Calculations on CsFeO2 [Fd-3m] with hybrid DFT (HSE06) yield a computed band gap E<sub>g</sub> of 4.98 eV.
With evGW0, we obtain for HfSe<sub>2</sub>S [P2<sub>1</sub>/m, #11] a computed band gap E<sub>g</sub> of 1.51 eV.
With hybrid DFT (HSE06), we obtain for Ga2V2S5 [R3m] a computed band gap E<sub>g</sub> of 1.54 eV.
Calculations on Pb<sub>3</sub>CdZn<sub>2</sub>O<sub>12</sub>H<sub>6</sub> [P2<sub>1</sub>/c, #14] with hybrid DFT (HSE06) yield a computed band gap E<sub>g</sub> of 1.70 eV.
Calculations on Ta<sub>8</sub>Hf<sub>3</sub>Ba<sub>4</sub>O<sub>23</sub> [P-3m1, #164] with DFT (r2SCAN) yield a computed band gap E<sub>g</sub> of 0.00 eV.
With DFT (r2SCAN), we obtain for Pt<sub>3</sub>Ge<sub>2</sub> [Pnma, #62] a computed band gap E<sub>g</sub> of 0.00 eV.
Calculations on Ir<sub>2</sub>TiO<sub>6</sub> [Pnnm, #58] with DFT (r2SCAN) yield a computed band gap E<sub>g</sub> of 0.00 eV.
With DFT (r2SCAN), we obtain for ScLa<sub>2</sub>N<sub>3</sub> [P3, #143] a computed band gap E<sub>g</sub> of 0.71 eV.
With r2SCAN+rVV10, we obtain for InZrSbO6 [P21/c] a computed band gap E<sub>g</sub> of 3.02 eV.
With r2SCAN+U, we obtain for Tc<sub>6</sub>Cu<sub>4</sub>Sr<sub>7</sub>O<sub>21</sub> [P-1, #2] a computed band gap E<sub>g</sub> of 1.20 eV.
Calculations on B<sub>2</sub>O<sub>2</sub>S [P2<sub>1</sub>/c, #14] with r2SCAN+rVV10 yield a computed band gap E<sub>g</sub> of 3.79 eV.
Calculations on In2SiTe5 [Cmc21] with r2SCAN+rVV10 yield a computed band gap E<sub>g</sub> of 1.07 eV.